DFT results

| crystal | symmetry | system | method | result |
|---|---|---|---|---|
| AuNiSb | F-43m | - | r2SCAN | lattice constant a 6.032 angstrom |
| hexagonal Ru7Rh5 | P-6m2, hexagonal | Au_Rh (next to 9 Rh and 3 Ru), doped with 6.67% gold | PBEsol | electronic density of states near the Fermi level (within about 0.4 eV) 1.058 states/eV per atom |